First-principles data

When Y2Fe12P7 in P-6 is calculated with DFT (r2SCAN), the g(EF) is 0.43 per eV per atom.
When trigonal ZrHfSbAs in P-3m1 is calculated with DFT (r2SCAN), the absorptive part of the interband relative permittivity at 0.5 eV is 53, the absorptive part of the interband relative permittivity at 0.75 eV is 40, the absorptive part of the interband relative permittivity at 1 eV is 34, the absorptive part of the interband relative permittivity at 1.25 eV is 28, the absorptive part of the interband relative permittivity at 1.5 eV is 22 and the absorptive part of the interband relative permittivity at 2 eV is 16.
We ran DFT (r2SCAN) on Mg2RhPt5 in Pbam and found that its g(EF) is 0.88 per eV per atom.
When Sr2InTaO6 in C2/m is calculated with DFT (r2SCAN), the size of the In NMR quadrupolar coupling CQ is 23.8 MHz, the In NQR frequency ν_NQR (highest line) is 3.89 MHz, the principal EFG component Vzz at the Ta site is 3.06 ×10²¹ V/m², the EFG asymmetry (Ta) is 0.82, the size of the Ta NMR quadrupolar coupling CQ is 234 MHz and the Ta NQR frequency ν_NQR (highest line) is 46.6 MHz.